Relaxed structures from a DFT study of an extra O atom in amorphous W4N

They can include metastable forms, forms that only their symmetry keeps from distorting, and reference structures, such as a clean host or a free molecule. Many lattices were held, and may come from another functional. Learned potentials proposed many of the starting structures, and made any amorphous part.

A cell of the glass after its guest was taken out (20 N and 80 W atoms), relaxed in r2SCAN:
100
Lattice="11.3668 0.1282 0.0085 0.1255 11.105 -0.0033 0.0066 -0.0016 11.4419" pbc="T T T"
W 0.755 6.492 0.03
W 0.991 0.456 0.147
N 10.831 2.047 0.122
W 9.299 6.964 0.162
W 3.69 7.568 0.185
W 5.979 9.042 0.204
W 9.297 0.718 0.373
W 5.935 5.951 0.419
W 6.458 0.774 0.457
N 4.346 1.371 0.642
W 7.975 4.445 0.992
W 11.115 9.241 0.979
W 4.844 3.214 1.358
W 8.293 9.373 1.537
W 1.752 3.64 1.651
N 11.181 11.106 1.764
N 7.93 0.357 1.859
W 3.487 5.617 2.01
N 1.293 5.731 2.003
W 2.76 1.263 2.054
W 11.044 2.01 2.226
N 9.596 3.634 2.243
W 10.552 5.396 2.176
W 1.716 7.854 2.206
W 3.779 9.536 2.288
W 7.962 2.301 2.543
W 5.908 7.812 2.507
W 8.408 6.781 2.748
W 5.972 4.928 3.123
N 9.333 8.745 3.095
W 6.484 10.83 3.121
W 1.177 10.657 3.289
N 9.598 1.578 3.583
W 3.624 3.521 3.877
W 10.932 8.14 4.039
W 1.133 5.121 4.072
N 1.641 7.181 4.223
W 3.814 0.357 4.332
W 5.857 2.2 4.357
W 10.161 3.466 4.37
W 3.784 6.454 4.394
W 7.999 9.118 4.592
W 1.399 2.325 4.653
W 5.128 8.95 4.725
W 2.46 8.943 4.894
W 7.623 4.12 4.99
W 6.714 6.758 5.024
W 8.378 1.463 5.127
W 9.648 6.005 5.219
N 9.635 0.113 5.804
W 5.187 4.567 5.956
W 11.102 9.847 5.965
W 6.465 11.112 6.149
W 1.739 0.123 6.221
W 1.114 6.78 6.159
W 3.916 1.962 6.446
W 2.552 4.542 6.374
W 10.844 1.619 6.482
N 7.992 9.669 6.591
W 11.389 4.337 6.742
W 4.088 7.181 6.804
W 4.235 10.043 6.849
N 10.716 6.389 6.953
W 9.23 7.948 7.091
W 8.966 3.395 7.184
W 7.455 5.691 7.304
W 6.522 8.461 7.268
W 6.471 2.682 7.355
W 8.636 0.246 7.693
N 4.892 0.722 7.741
N 11.164 8.922 7.716
W 1.919 8.936 7.765
W 1.617 2.293 7.883
W 3.884 3.851 8.502
W 10.012 5.741 8.793
W 0.188 10.729 8.754
W 2.937 0.1 8.886
W 5.434 5.914 8.936
W 10.53 2.413 9.091
W 2.523 6.697 9.066
W 6.106 10.853 9.109
W 4.355 8.657 9.259
W 1.074 4.446 9.409
N 0.511 6.4 9.369
W 7.642 7.511 9.486
W 10.921 8.318 9.621
N 1.252 1.216 9.654
W 8.04 1.803 9.768
W 7.973 4.617 9.794
N 6.03 1.495 10.013
W 8.89 9.995 10.133
W 5.739 3.408 10.316
N 5.638 7.4 10.409
W 2.981 2.256 10.673
W 1.781 9.121 10.726
W 3.413 4.885 10.925
N 1.576 3.641 11.15
N 7.979 8.512 11.212
W 10.492 4.021 11.255
W 3.938 10.691 11.373
